| compound | system | functional | remark | result |
|---|---|---|---|---|
| reaction Ti(NH2)CpCl* → TiCpCl* + NH2* on N/Ti-terminated TiN(100) | - | r²SCAN+rVV10//rev-vdW-DF2 | this method puts whole depositions too far uphill | reaction energy (each species adsorbed separately) 1.11 eV |
| otherwise H-covered AlN(0001) | reaction Al(CH3)3(g) + NH2* → NH(Al(CH3)2)* + CH4(g) (exchange with a surface group; the two bonds swap partners) at a surface Al atom, H on three top atoms in four, a neighbouring Al bears H, 1.00 nm² cell | rev-vdW-DF2//r²SCAN+rVV10 | not checked against measurements; the surface rearranged as it relaxed | reaction energy (from the separated reactants to the separated products) -1.59 eV |
| Hf2Si2O5N2 (amorphous) | reaction Si-N + NH3 → Si-NH2 + H-N of one molecule with one Si-N bond, averaged over 3 representative bonds | r²SCAN on r²SCAN+rVV10 geometries | the same calculation in r2SCAN+rVV10 missed its lab check on reaction energies; a learned potential made the glass; the search is unsure in glasses with a metal; at some sites the attacked bond doesn't fully break | reaction energy (from the free gas and the empty glass, negative if favourable) 1.53 eV |
| amorphous Si3N4 with 4.3×10¹⁴ cm⁻² NH2 and 4.3×10¹⁴ cm⁻² NH | reaction Mo(cht)(CO)3 → Mo(cht)(CO)2* + CO (Mo(cht)(CO)3 = tricarbonyl(cycloheptatriene)molybdenum), 1.16 nm² supercell | rev-vdW-DF2//r²SCAN+rVV10 | not checked against measurements; its edge-sharing tetrahedra may be unusually reactive; one patch of a glass that a learned potential made; the slab has a lower form | reaction energy (from the separated reactants to the adsorbed products) 0.15 eV; reaction energy (from the separated reactants to the separated products) 0.31 eV; desorption energy of the gaseous product 0.16 eV |
| Ir(111): Ir(C2H4)2(acac)* -> Ir(C2H4)2* + acac* | acac: acetylacetonate | rev-vdW-DF2 | this method puts whole depositions too far uphill | reaction energy (each species adsorbed separately) -0.51 eV |
| bare m-HfO2(001) surface | etch step *HfCl2 + HCl(g) → *HfCl2-Cl + H (on 1 O) (HCl splitting its H-Cl bond; once the site has reacted with 2 HCl), 1.06 nm² surface cell | r²SCAN+rVV10 | not checked against measurements; the surface is metastable, as it has a lower form | reaction energy (from the separated reactants to the product) -1.06 eV |
| dissociation of adsorbed CH2C(CH2)O into adsorbed CH2C(CH)O and H on Ru(10-15) | - | r²SCAN+rVV10//rev-vdW-DF2 | not checked against measurements | reaction energy (each species adsorbed separately) -0.25 eV |
| reaction Ti(CH3CH(CH3)O)2* → Ti(CH3CH(CH3)O)* + CH3CH(CH3)O* on Al-terminated γ-TiAl(110) | - | optB88-vdW//rev-vdW-DF2 | this method puts whole depositions too far uphill | reaction energy (each species adsorbed separately) 0.80 eV |